Q: What does DFT (r2SCAN) give for monoclinic KPt2ScO6 (C2/m)?
A: The volume per atom is 16.0 Å³ per atom.

Q: What does DFT (PBE) give for RuIr2Zn (Cmcm)?
A: The volume per atom is 14.3 Å³ per atom.

Task: estimate the r²SCAN+U result for orthorhombic KFeBr3 (Pnma).
Answer: volume per atom 28.2 Å³ per atom

Q: What does r²SCANh give for AcCuOS (P4/nmm)?
A: The volume per atom is 18.2 Å³ per atom.